[LAK on r2SCAN geometries] underdense amorphous InGaZnO₄ of density 5.24 g/cm³, Ga atom (bonded to 4 O; 3.21 Å from the defect) at an O vacancy holding one H (charge -1; as H on metal; the missing O was bonded to 2 Ga and 1 Zn; nearest metals Ga at 2.0 Å, Ga at 2.2 Å, In at 2.6 Å, Zn at 2.6 Å and Ga at 3.3 Å) (remark: such values missed their lab check; a learned potential made the glass; it may ionize in a larger cell; metals trap two of the electrons, and in HSE06 such forms are almost never as stable as charge +1): quadrupole coupling C_Q of ⁷¹Ga = 21.2 MHz